First-principles data

PBEsol run on Mg2CdZn2O5 (space group Imm2) (remark: doubtful) finished: static k value = 8.9
GFN1-xTB (tight binding) run on 2H-WSSe (space group P63mc), +2% biaxial strain in the (0001) plane (remark: doubtful: it relaxed to a cell whose proportions differ from the given one's by over 8%) finished: strain energy per atom = 9.427 meV/atom, half-trace of the in-plane stress tensor (compression negative) = 4.095 GPa